{"formula": "La3CrIn3Ge2", "sg": "P-62m", "xc": "r²SCAN+SOC", "orbital moment per La atom (M ∥ c) [μB]": -0.005, "orbital moment per Cr atom (M ∥ c) [μB]": -0.026}
{"formula": "WCrAl", "sg": "Pnma, No. 62", "xc": "r²SCAN+SOC", "orbital magnetic moment of tungsten with spins along the b axis [μB]": -0.012, "orbital magnetic moment of chromium with spins along the b axis [μB]": 0.008, "W orbital moment for magnetization along the a axis [μB]": -0.009, "Cr orbital moment for magnetization along the a axis [μB]": 0.011}
{"formula": "ZrMnCo2Ir2Al2", "sg": "P-4m2, No. 115", "xc": "r²SCAN+SOC", "Co orbital moment for magnetization along the a axis [μB]": 0.020, "Ir orbital moment for magnetization along the a axis [μB]": -0.010}
{"formula": "Sc3NbCo4", "sg": "I4/mmm, No. 139", "xc": "r²SCAN+SOC", "orbital moment per Nb atom (M ∥ c) [μB]": 0.001, "Nb orbital moment for magnetization along the a axis [μB]": 0.004}
{"formula": "BaCrC", "sg": "P4/nmm, No. 129", "xc": "r²SCAN+SOC", "orbital moment per Cr atom (M ∥ c) [μB]": 0.001}
{"formula": "Fe2NiPt4Cu", "sg": "P4mm, No. 99", "xc": "r²SCAN+SOC", "orbital moment per Cu atom (M ∥ c) [μB]": -0.001, "Ni orbital moment for magnetization along [110] [μB]": 0.043, "Cu orbital moment for magnetization along [110] [μB]": -0.011}
{"formula": "Cr2SnTeO8", "sg": "Cmmm", "xc": "r²SCAN+SOC", "local orbital moment on Cr with [1 0.79 0] as the spin quantisation axis [μB]": -0.027}
{"formula": "GdAl3(BO3)4", "sg": "R32", "xc": "r²SCAN+SOC", "orbital moment per Gd atom (M ∥ c) [μB]": 0.014, "Gd orbital moment for magnetization along the a axis [μB]": 0.015}
{"formula": "La12Co6Zn", "sg": "Im-3", "xc": "r²SCAN+SOC", "orbital moment per La atom (M ∥ c) [μB]": -0.011, "La orbital moment for magnetization along the a axis [μB]": -0.006}
{"formula": "Mn6Ni16Si7", "sg": "Fm-3m", "xc": "r²SCAN+SOC", "orbital moment per Mn atom (M ∥ c) [μB]": 0.014, "Mn orbital moment for magnetization along the a axis [μB]": 0.014}
{"formula": "Y2Mn2Cu15", "sg": "R-3m, No. 166", "xc": "r²SCAN+SOC", "orbital moment per Mn atom (M ∥ c) [μB]": 0.009, "Mn orbital moment for magnetization along the a axis [μB]": 0.010}
{"formula": "SnVCl6", "sg": "P-31c, No. 163", "xc": "r²SCAN+SOC", "local orbital moment on V with [0.36 0 1] as the spin quantisation axis [μB]": -0.026}
{"formula": "CoPt5", "sg": "C2/m, No. 12", "xc": "r²SCAN+SOC", "local orbital moment on Co with [0.08 0 1] as the spin quantisation axis [μB]": 0.069, "local orbital moment on Co with [1 0 0.40] as the spin quantisation axis [μB]": 0.047}
{"formula": "Mg2CoCr3S8", "sg": "R-3m, No. 166", "xc": "r²SCAN+SOC", "orbital moment per Cr atom (M ∥ c) [μB]": -0.016, "Cr orbital moment for magnetization along the a axis [μB]": -0.017}
{"formula": "Mn2GaAl", "sg": "P4/mmm, No. 123", "xc": "r²SCAN+SOC", "orbital moment per Mn atom (M ∥ c) [μB]": 0.016, "Mn orbital moment for magnetization along the a axis [μB]": 0.011}
{"formula": "NiRuPt2", "sg": "Pmmm, No. 47", "xc": "r²SCAN+SOC", "orbital moment per Ni atom (M ∥ c) [μB]": 0.045, "orbital moment per Ru atom (M ∥ c) [μB]": 0.073, "orbital moment per Pt atom (M ∥ c) [μB]": 0.036, "orbital magnetic moment of nickel with spins along the b axis [μB]": 0.041, "orbital magnetic moment of ruthenium with spins along the b axis [μB]": 0.082, "orbital magnetic moment of platinum with spins along the b axis [μB]": 0.033}